Crystal  System  Functional  Remark  Result
clean (0001) surface of cobalt  surface Co atom (bonded to H and 9 Co; level with the adsorbate-free surface's top heavy atom; one of 6 alike) beside reacted GeH4 (split into GeH (on Co) and 3 × H (on Co)), areal coverage of 1.19 per square nanometer  r²SCAN+rVV10  other products may be lower  bond length Co-H 1.76 Å; shortest bond length Co-Co 2.40 Å; longest bond length Co-Co 2.48 Å
gas-phase reaction SnMe3(iPr) → SnHMe3 + propene  -  PBE0-D3(BJ)  -  magnitude of the transition state's imaginary frequency 881 cm-1; C-H distance in the transition state (breaking bond) 1.771 Å; Sn-C distance in the transition state (breaking bond) 2.490 Å; Sn-H distance in the transition state (forming bond) 1.965 Å
process MgCl(SH)(g) + e⁻ → Mg(SH)(g) + Cl⁺(g) + 2e⁻  -  r²SCAN-D4//ωB97X-D3(BJ)  not checked against measurements  thermochemical threshold energy at 0 K 17.74 eV
interstitial O at the Σ75 (3 4̄ 0)/(2 1̄1 10) 52.2° asymmetric grain boundary in CsCl-type RuAl  MLFF-screened site, rank 66 out of 127 counting from the most stable, areal solute concentration 0.75 atoms/nm²  r²SCAN + Landauer transport  this method missed its lab check on pure metals' clean boundaries  specific resistance added to the clean boundary's 0.011 fΩ m²; specific resistance 1.35 fΩ m²; mean electron reflection probability (incident from the (3 -4 0) grain) 64.7 %; mean electron reflection probability (incident from the (2 -11 10) grain) 64.8 %; Landauer conductance per area 0.4792 ×10¹⁵ S/m²